Computed values

Formula, System, Theory, Remark, Result
bare NiAl (110) substrate, surface Ni atom (bonded to 8 Al and 6 Ni; 2.1 Å below the surface's top heavy atom; one of 8 alike), r²SCAN ΔSCF on r²SCAN+rVV10 geometries, "its lab check passed, but had no case like this", "core-level Ni 2p3/2 binding energy (from the Fermi level, calibrated to one measured line) 852.83 eV; core-level Ni 2p3/2 binding-energy shift (relative to the substrate's own line) -0.05 eV; initial-state part of the Ni 2p3/2 shift (relative to the substrate's own line) 0.03 eV; final-state (screening) part of the Ni 2p3/2 shift (relative to the substrate's own line) -0.08 eV"
"clean NiSi(010) (Pnma setting, b the shortest axis)", "surface Ni atom (bonded to 4 Si, and to C and Ga of the adsorbate; 0.4 Å above the adsorbate-free surface's top heavy atom) beside intact adsorbed GaEt3, at a coverage of 0.89/nm²", PBEsol ΔSCF on r²SCAN+rVV10 geometries, "its lab check passed, but had no case like this; the thin slab distorts; the surface is metastable, as it has a lower form; partly dissociated, with a bond stretched by over 18%; its calibration, in a metal, may not carry over; at best metastable, as a reacted form is lower", "core-level Ni 2p3/2 binding energy (from the Fermi level, calibrated to one measured line) 853.15 eV"